First-principles data

crystal & space group & system & functional & remark & result & measured \\
\hline
Hf$_{4}$N$_{4}$Ta(0 0 1) surface & I4/m, no. 87 & 6.8 Å thick film & HSE06 hybrid DFT & - & density of states within about 0.2 eV of the Fermi level 0.334 states/eV per atom & - \\
AlBN2 & R3m & neutral Al vacancy, 64-atom cell, from the pure elements & GGA-PBEsol & doubtful & formation energy 7.84 eV & - \\
L12 CoPt$_{3}$ & - & titanium incorporated on the cobalt sublattice (Ti$_\text{Co}$), Ti doping level: 11.1% & PBEsol+DMFT & - & largest lasting moment of a d shell in the paramagnet 1.657 μB; largest instantaneous moment of a d shell 1.928 μB & - \\
CuGaOS & P21/c & - & GGA-PBEsol & - & formation energy -0.97 eV per atom & - \\
ordered ZnSi$_{0.75}$Ge$_{0.25}$O$_{3}$ & Cm, no. 8 & - & HSE06 hybrid DFT & - & theoretical band gap 5.30 eV & - \\
BrCoFeP & Pmm2, no. 25 & 2D form, 4 ML & rev-vdW-DF2 & - & mean distance to the nearest neighbour 2.208 Å; height between the outermost atoms 18.25 Å; mean spacing of the layers 5.194 Å & - \\
Te$_{4}$Ti$_{5}$(1 1 0) surface & I4/m, no. 87 & 14.3 Å thick film & r²SCAN+SOC & - & density of states within about 0.2 eV of the Fermi level 0.742 states/eV per atom & - \\
AsHgSbSn$_{3}$(0 1 0) surface & P2$_{1}$/m, no. 11 & 8.2 Å thick film & BEEF-vdW & - & density of states within about 0.2 eV of the Fermi level 0.369 states/eV per atom & - \\
AgHg$_{2}$InS$_{4}$ & I$\bar{4}$2m, no. 121 & neutral vacancy on the mercury sublattice (V$_\text{Hg}$), 32-atom cell, chemical potentials of the pure elements & GGA-PBEsol & - & formation energy 2.22 eV & - \\
Ti2GaC MAX phase & P63/mmc & - & r2SCAN meta-GGA & - & lattice constant a 3.068 Å; lattice constant c 13.36 Å; density 5.412 g/cm³; mean distance to the nearest neighbour 2.286 Å; shortest distance between two atoms 2.107 Å & a = 3.07, c = 13.52 Å (MAX phase) \\
HfN$_{5}$Ti$_{2}$V$_{2}$ & I4/mmm, no. 139 & - & TM & - & density of states within about 0.2 eV of the Fermi level 0.549 states/eV per atom & - \\
ordered In$_{0.4}$Al$_{0.6}$P$_{0.4}$As$_{0.6}$(1 0 0) surface & Imm2, no. 44 & 8.1 Å thick film & r2SCAN meta-GGA & - & electron affinity 4.01 eV & - \\
SC16 GaAs & Pa-3 & W substituting for Ga, 1 in 16 & SevenNet-0 (machine-learned potential) & - & substitution energy 1.92 eV & - \\
PbSbO2I & Cmcm & - & GGA-PBEsol & - & elastic Debye temperature 217.3 K & - \\
SnTe$_{4}$Y$_{2}$ & C2/m, no. 12 & - & HSE12s+SOC & - & theoretical smallest direct gap 1.347 eV & - \\
stannite-type Cu$_{2}$GeS$_{4}$Zn & - & nickel incorporated on the zinc sublattice (Ni$_\text{Zn}$), substituted fraction x = 1/4 & GGA-PBEsol & doubtful: the moment doesn't fit the electron count, so bands are partly filled on this k-mesh & net spin moment of the cell 1.185 μB; largest spin moment on one atom 0.628 μB & - \\
Pt$_{2}$SSe$_{5}$Ta & P3m1, no. 156 & antimony incorporated on the sulfur sublattice (Sb$_\text{S}$), substituted fraction x = 1/4 & mTASK & - & density of states within about 0.4 eV of the Fermi level 0.248 states/eV per atom & - \\
Ta$_{3}$W & - & (110)-oriented slab, ~9 Å thick, outermost W replaced by Mo & HSE06 hybrid DFT & - & theoretical band gap 0.00 eV & - \\
Au$_{2}$Ba$_{5}$O$_{8}$ & I4/mmm, no. 139 & neutral oxygen self-interstitial (O$_\text{i}$), supercell of 30 atoms & r2SCAN meta-GGA & - & largest shift of a host atom 0.082 Å & - \\
Cr$_{3}$V & Cmcm, no. 63 & neutral vacancy on the vanadium sublattice (v$_\text{V}$), V-rich limit, 32-atom supercell & MS-B86bl & doubtful: it includes the strain energy of another functional's geometry & formation energy 4.08 eV & - \\
Cu$_{2}$HfIn & - & (110)-oriented slab, ~9 Å thick, outermost Cu replaced by Co & GGA-PBEsol & - & theoretical band gap 0.00 eV & - \\
La2Rh3Ge & P63/mmc & - & BEEF-vdW & - & density of states within about 0.4 eV of the Fermi level 0.681 states/eV per atom & - \\
PtS$_{3}$Se$_{3}$Sn$_{2}$ & P3m1, no. 156 & gallium incorporated on the tin sublattice (Ga$_\text{Sn}$) (site 1 of 2), Ga doping level: 25% & rVV10 & - & theoretical gap between filled and empty levels 0.000 eV & - \\
stannite-type Cu$_{2}$HgSe$_{4}$Sn & - & cadmium incorporated on the copper sublattice (Cd$_\text{Cu}$), substituted fraction x = 1/8 & SOGGA & doubtful: it includes the strain energy of another functional's geometry & substitution energy -0.12 eV & - \\
NbCr2Se6 & C2/m & sheet, 1 layer & r²SCAN+rVV10 & - & density of states within about 0.2 eV of the Fermi level 0.348 states/eV per atom; spin polarisation near the Fermi level 54.09 %; largest spin moment on one atom 2.837 μB & - \\
Pd8Ga2Ge & Immm & (010) surface, 10.5 Å film & HSE06 hybrid DFT & doubtful: it includes the strain energy of another functional's geometry & surface energy 1.28 J/m² & - \\
AlCu$_{2}$IrSc$_{4}$ & R$\bar{3}$m, no. 166 & - & PET-MAD-S 1.6 (machine-learned potential) & - & volume 17.6 Å³ per atom & - \\
ordered SrSi$_{0.5}$Ge$_{0.5}$S$_{3}$ & Fm$\bar{3}$m, no. 225 & - & MS2 & - & theoretical band gap 0.00 eV & - \\
S$_{3}$Sn$_{2}$ & C2/m, no. 12 & - & DFT-LDA & - & density of states within about 0.4 eV of the Fermi level 0.350 states/eV per atom & - \\
IrCo & I41/amd & (001) surface, 3.7 Å film & HISS & - & density of states within about 0.2 eV of the Fermi level 0.398 states/eV per atom; spin polarisation near the Fermi level -50.77 %; largest spin moment on one atom 2.176 μB & - \\
TiV3 & Cmcm & (001) surface, 10.5 Å film & vdW-DF-C09 & - & density of states within about 0.2 eV of the Fermi level 1.608 states/eV per atom & - \\
Ca$_{3}$Pd$_{2}$Sn$_{3}$ & C2/m, no. 12 & - & AM05 & - & density of states within about 0.2 eV of the Fermi level 0.427 states/eV per atom & - \\